{"compound": "LaMg4Ge2", "space_group": "P42/mnm", "method": "r²SCAN", "bulk resistivity times mean free path along the axis where the product is largest [×10⁻¹⁶ Ω m²]": 28.7}
{"compound": "Mn3 O8 Zn2", "space_group": "#12", "method": "r2SCAN+U shifted to the HSE06 gap", "refractive index at 589 nm in a direction 5° from the a axis": 2.37, "n (E ∥ b, λ = 589 nm)": 2.53, "refractive index at 589 nm nearly normal to the ab plane": 2.54}
{"compound": "Al4 Ni2 Sc1 Y1", "space_group": "#38", "method": "r²SCAN", "interband part of Im ε(ω) at a photon energy of 3 eV": 11, "interband part of Im ε(ω) at a photon energy of 5 eV": 10}
{"compound": "Mg1 Ni2 Zn1", "space_group": "#123", "method": "r²SCAN", "mean Bader atomic volume of magnesium [Å3]": 4.9, "mean Bader atomic volume of nickel [Å3]": 15.6, "mean Bader atomic volume of zinc [Å3]": 13.5}